First-principles data

Within DFT (LDA), beta-Ge3N4 (space group P63/m) (+2.25% uniaxial strain along [1-100]) is found to have a strain energy E<sub>s</sub> of 3.912 meV/atom and a uniaxial stress σ (positive in tension) of 4.734 GPa.